Calculated properties

Formula & System & Theory & Remark & Result \\
\hline
clean (0001) face of Al$_{2}$O$_{3}$ in the alpha phase & I atom (bonded to Al of the surface) of reacted SiI4 (split into I3Si (on Al and O) and I (on Al)), adsorbate coverage of 0.73 per nm² & PBEsol ΔSCF on r2SCAN+rVV10 geometries & its lab check passed, but had no case like this; other products may be lower & E$_{B}$(I 3d5/2) (adsorbate-free surface E$_{vac}$ = 0, calibrated to one experimental line) 624.85 eV \\
a-SiO$_{2}$ with OH coverage of 4.1 nm⁻² & I atom (bonded to Hf; I-Hf 2.82 Å; one of 2 alike) of intact adsorbed HfI4, adsorbate coverage of 0.69 per nm² & HSE06 ΔSCF on r2SCAN+rVV10 geometries & its lab check passed, but had no case like this; one small patch, and a learned potential made the glass; the surface is metastable, as it has a lower form & E$_{B}$(I 3d5/2) (adsorbate-free surface E$_{vac}$ = 0, calibrated to one experimental line) 624.23 eV \\
Ir(111), with a quarter layer of O in fcc hollows (2×2) & I atom (in HfI3; bonded to Hf) of reacted HfI4 (split into HfI3 (on Ir and O) and I (on Ir)), coverage 0.98 per nm² & r2SCAN ΔSCF on r2SCAN+rVV10 geometries & its lab check passed, but had no case like this; other products may be lower; a charge-transfer final state, so the main line may lie higher & I 3d5/2 binding energy (referenced to the Fermi level, calibrated to one measured line) 618.73 eV \\
(0001) surface of β-Si$_{3}$N$_{4}$ with NH$_{2}$ and NH coverages of 6.0 and 6.0 nm⁻² & I atom (bonded to Ti; accepting an H bond from N; one of 4 alike) of intact adsorbed TiI4, adsorbate coverage of 0.67 per nm² & HSE06 ΔSCF on r2SCAN+rVV10 geometries & its lab check passed, but had no case like this; a bond of the surface opens & E$_{B}$(I 3d5/2) (adsorbate-free surface E$_{vac}$ = 0, calibrated to one experimental line) 622.58 eV \\
adsorbate-free Cu(111) & I atom (bonded to 3 Cu of the surface; one of 2 alike) of reacted I2 (split into 2 × I (on Cu)), adsorbate coverage of 1.14 per nm² & PBEsol ΔSCF on r2SCAN+rVV10 geometries & its lab check passed, but had no case like this; other products may be lower & I 3d5/2 binding energy (referenced to the Fermi level, calibrated to one measured line) 619.44 eV \\
adsorbate-free W(110) & I atom (bonded to Hf, and to 3 W of the surface; one of 2 alike) of intact adsorbed HfI4, adsorbate coverage of 0.88 per nm² & r2SCAN ΔSCF on r2SCAN+rVV10 geometries & its lab check passed, but had no case like this; partly dissociated, with a bond stretched by over 18% & I 3d5/2 binding energy (referenced to the Fermi level, calibrated to one measured line) 620.49 eV \\
bare NiAl(110) & I atom (bonded to 2 Ni of the surface; one of 2 alike) of intact adsorbed SiH2I2, coverage 1.08 per nm² & r2SCAN ΔSCF on r2SCAN+rVV10 geometries & its lab check passed, but had no case like this; partly dissociated, with a bond stretched by over 18% & I 3d5/2 binding energy (referenced to the Fermi level, calibrated to one measured line) 620.03 eV \\